Computed values

Within ωB97X-D3(BJ), the gas-phase protolysis W(NH2)3F3 + NH3 → W(NH2)4F2 + HF is found to have a new W–N bond length in the first product of 1.95 Å, a Mayer bond order of the new W-N bond in the first product of 1.21, a Hirshfeld charge of W in the first product of 0.76 e, a newly formed H–F bond distance in product 2 of 0.93 Å and a H–F Mayer bond order in the second product (new bond) of 0.97. Within ωB97X-D3(BJ), the gas-phase ligand exchange WOF4 + Al(N(CH3)2)3 → WO(N(CH3)2)F3 + Al(N(CH3)2)2F is found to have a new W–N bond length in the first product of 1.90 Å, a Mayer bond order of the new W-N bond in the first product of 1.28, a Hirshfeld charge of W in the first product of 0.88 e, a newly formed Al–F bond distance in product 2 of 1.66 Å, an Al–F Mayer bond order in the second product (new bond) of 1.05 and a Hirshfeld charge at the Al center of the second product of 0.64 e.